Simulation summary

crystal, system, method, remark, result
GeO2 on Ge(110), O atom (bonded to 2 Ge at 1.74 to 1.77 Å with an angle of 132°; 3.3 Å from the defect's centre; 0.6 Å into the amorphous GeO2 from the interface) at a Ge dangling bond (backed by three Ge) (charge 0; spin moment 1 μB; 0.9 Å into the Ge from the interface) in a stack, HSE06 hybrid DFT, one small model of the interface, "oxygen partial atomic charge (IAO scheme, ground state) -0.81 e"
hexagonal La₂O₃(0001) hydroxylated to 10.0 OH groups per nm², "band of the bend of OH bonded to Hf and two La (the 3rd highest in wavenumber of 3 such; one mode per cell) at the reacting site before the step O-H* + O-HfCl3* → (O)2HfCl2* + HCl (earlier: HfCl4 binds at O-H and loses Cl as HCl), cell covering 1.2 square nanometres", r²SCAN+rVV10, not checked against measurements; one of several forms of this termination, infrared intensity per cell for polarization perpendicular to the surface 29 km/mol
subsurface interstitial S under the Al/Ru-terminated RuAl(110) surface, "1.3 S atoms/nm², most stable site 2.15 to 4.3 Å deep", rev-vdW-DF2, "this method missed its lab check on pure metals; metastable, as a structure with a displaced host atom lies lower", energy of absorption of sulfur with respect to gaseous H₂S minus H₂ (negative when exothermic) 2.13 eV; energy with respect to surface-adsorbed S 4.38 eV
alpha-aluminum oxide, "Zn replacing Al neighboring C replacing Al (ZnAl–CAl), charge -1, spin 1/2, about C1 symmetry, nucleus: O with 1 C at 1.36 Å, 1 Zn at 2.02 Å and 2 Al at 2.06 to 2.15 Å, 1.36 Å from the atom with the most spin", r²SCAN on HSE06 geometries, in a test radical the isotropic part was over 25% off the all-electron value, isotropic hyperfine interaction with the oxygen-17 nucleus -23.8 MHz; ¹⁷O dipolar hyperfine coupling T (A∥ = a_iso + 2T) -14.3 MHz
"5-atom Bi cluster on bare CoSi₂(111), ending in a Si-Co-Si trilayer", most favorable lying-down configuration, r²SCAN+rVV10, -, "r_min(Bi-Bi) within the cluster 3.13 Å; d_min to surface Co 2.67 Å; cluster charge by Bader (QTAIM) partitioning 0.84 e; cluster net spin magnetic moment from Hirshfeld analysis 0.0 μ_B; adhesion energy of the cluster to the support, without cluster relaxation energy (positive = attractive) 11.29 eV"
monoclinic gallium(III) oxide, "Ti replacing Ga neighboring Ge replacing Ga (TiGa–GeGa), q = +1, S = 1/2, 4-fold and 6-fold coordinated Ga sites with mean O–Ga distances of 1.84 and 2.00 Å, approximate C1 symmetry", DD-PBE0 on HSE06 geometries, -, total spin-up minus spin-down population of the Ga atoms 0.02 electrons; total spin-up minus spin-down population of the Ge atoms 0.00 electrons; total spin-up minus spin-down population of the O atoms 0.08 electrons; total spin-up minus spin-down population of the Ti atoms 0.90 electrons
a-GaZnO (Ga:Zn = 1:2), "mean spectrum of 8 random O atoms, melt-quench model no. 5, without defects, 1 eV smearing, energy calibration from the experimental ZnO peak position", r²SCAN with half a core hole, such values missed their lab check; a learned potential made the glass, "oxygen K-edge XAS onset (0.25 Mb cross-section threshold) 532.39 eV; O K-edge XAS intensity-weighted average energy (IWAE, 528–548 eV) 539.02 eV; O K-edge absorption peak energy (single peak) 536.1 eV"
a-GaZnO (Ga:Zn = 1:5), "O atom (neighbours Ga at 1.84 Å (which has 4 O), Zn at 1.87 Å (3 O), Zn at 1.94 Å (4 O); 2.41 Å from the defect) at an O vacancy (charge +2; the missing O was bonded to 1 Ga and 3 Zn; nearest metals Zn at 2.1 Å, Zn at 2.2 Å, Zn at 2.3 Å, Ga at 2.4 Å and Zn at 3.5 Å), convolved with a 1 eV broadening function, energies calibrated on the observed peak of ZnO", r²SCAN with half a core hole, such values missed their lab check; a learned potential made the glass; includes a lasting rearrangement of the glass, "oxygen K-edge XAS onset (0.25 Mb cross-section threshold) 531.84 eV; O K-edge XAS intensity-weighted average energy (IWAE, 528–548 eV) 538.92 eV; O K-edge XANES peak energy (peak 1 of 2) 536.4 eV; O K-edge XAS peak position (peak 2 of 2) 545.5 eV"